{"formula": "orthorhombic Ru2PdAl3", "sg": "No. 65", "xc": "LAK", "remark": "doubtful: it includes the strain energy of another functional's geometry", "formation energy per atom [eV atom⁻¹]": -0.86}
{"formula": "rhombohedral Ti2InN", "sg": "No. 160", "xc": "HSE06", "remark": "doubtful: it includes the strain energy of another functional's geometry", "formation energy per atom [eV atom⁻¹]": -1.14}
{"formula": "cubic CdSc3O", "sg": "No. 221", "xc": "MACE-MPA-0 (machine-learned potential)", "formation energy per atom [eV atom⁻¹]": -1.47}
{"formula": "monoclinic ZrSnPtTe6", "sg": "No. 8", "xc": "optPBE-vdW", "formation energy per atom [eV atom⁻¹]": -0.41}
{"formula": "monoclinic Fe3Pt6MnNi2", "sg": "No. 12", "xc": "r²SCAN", "remark": "not the ground state", "formation energy per atom [eV atom⁻¹]": -0.35}
{"formula": "Zn3Hg3Se2S4", "sg": "Cm", "xc": "PET-MAD-S 1.6 (machine-learned potential)", "formation energy per atom [eV atom⁻¹]": -0.58}
{"formula": "Rb2AuCuSe2", "sg": "C2/m", "xc": "r2SCAN+D3(BJ)-ATM", "formation energy per atom [eV atom⁻¹]": -0.83}
{"formula": "cubic Ba2ScAuO6", "sg": "No. 225", "xc": "r2SCAN+D3(BJ)", "formation energy per atom [eV atom⁻¹]": -2.37}